Computed values

1. zinc-blende ZnS (No. 216): r2SCAN computed Eg 2.52 eV; vs observed: band gap = 3.67 eV (zinc-blende, 298 K, direct, optical absorption)